* ScBiSe2Te, freestanding sheet: r²SCAN (remark: doubtful) electron affinity 4.8 eV
* Hf2SnS3Se3, freestanding sheet, in-plane strain: -3%, biaxial: HSE06@PBE electron affinity 5.0 eV
* InBiSb4Se6Te3, freestanding sheet, in-plane strain: +1.2%, biaxial: PBE (remark: doubtful) electron affinity 4.5 eV
* ordered SnS1.8Se0.2, freestanding sheet, in-plane strain: +2%, biaxial: PBEsol (remark: doubtful) electron affinity 5.3 eV
* MoS2, freestanding sheet: r²SCAN electron affinity 4.4 eV
* ordered GaTe0.25Se0.25S0.5, freestanding sheet, in-plane strain: +1%, biaxial: PBE0@PBE (remark: doubtful) electron affinity 3.7 eV
* ZrSe2, freestanding sheet, uniaxial strain εxx = +1.2%, x ∥ shortest lattice vector: PBE electron affinity 5.1 eV
* SnTe, freestanding sheet: RPBE (remark: doubtful: the k-points may have missed a band edge, or a crossing of bands) electron affinity 3.1 eV